{"compound": "β-Si3N4(0001) with 6.0 OH and 6.0 NH per nm²", "system": "H2 adsorbed on a full inhibitor layer of bis(dimethylamino)dimethylsilane (bound by SiMe2(NMe2)2 + H* → SiC4H12N* + C2H7N; 2.0 per nm²), 1.50 nm² cell", "method": "transition-state theory on r2SCAN+rVV10", "remark": "this method missed its lab check on layers' densities and losses; the slab has a lower form", "log10 of the prefactor of molecular desorption in s⁻¹ (250 °C)": 10.9, "log10 of the rate constant of molecular desorption in s⁻¹ (150 °C)": 11.6, "log10 of the rate constant of molecular desorption in s⁻¹ (250 °C)": 11.5, "log10 of the rate constant of molecular desorption in s⁻¹ (350 °C)": 11.4, "log10 of the rate constant of molecular desorption in s⁻¹ (450 °C)": 11.3}
{"compound": "amorphous SiO2 with 4.1 OH per nm²", "system": "H2 adsorbed on a full inhibitor layer of trimethoxy(phenyl)silane (bound by SiPh(OMe)3 + H* → SiC8H11O2* + CH4O; 2.1 per nm²), 1.45 nm² cell", "method": "transition-state theory on r2SCAN+rVV10", "remark": "this method missed its lab check on layers' densities and losses; one patch of a glass that a learned potential made; the slab has a lower form", "log10 of the prefactor of molecular desorption in s⁻¹ (250 °C)": 11.9, "log10 of the rate constant of molecular desorption in s⁻¹ (150 °C)": 12.7, "log10 of the rate constant of molecular desorption in s⁻¹ (250 °C)": 12.5, "log10 of the rate constant of molecular desorption in s⁻¹ (350 °C)": 12.4, "log10 of the rate constant of molecular desorption in s⁻¹ (450 °C)": 12.3}
{"compound": "amorphous TiO2 with 4.1 OH per nm²", "system": "H2 adsorbed on a full inhibitor layer of 3-hexyne (bound by hexyne + H* → C6H11*; 2.7 per nm²), 1.46 nm² cell", "method": "transition-state theory on r2SCAN+rVV10", "remark": "this method missed its lab check on layers' densities and losses; one patch of a glass that a learned potential made", "log10 of the prefactor of molecular desorption in s⁻¹ (250 °C)": 12.7, "log10 of the rate constant of molecular desorption in s⁻¹ (250 °C)": 13.0, "log10 of the rate constant of molecular desorption in s⁻¹ (350 °C)": 12.9, "log10 of the rate constant of molecular desorption in s⁻¹ (450 °C)": 12.9}
{"compound": "bare Mo(110) slab", "system": "H2 adsorbed on a full inhibitor layer of ethanol (bound by EtOH → C2H5O* + ½ H2; 5.9 per nm²), 1.54 nm² supercell", "method": "transition-state theory on r2SCAN+rVV10", "remark": "this method missed its lab check on layers' densities and losses; the reference surface relaxed to a lower form", "log10 of the prefactor of molecular desorption in s⁻¹ (250 °C)": 11.7, "log10 of the rate constant of molecular desorption in s⁻¹ (150 °C)": 12.2, "log10 of the rate constant of molecular desorption in s⁻¹ (250 °C)": 12.1, "log10 of the rate constant of molecular desorption in s⁻¹ (350 °C)": 12.0, "log10 of the rate constant of molecular desorption in s⁻¹ (450 °C)": 11.9}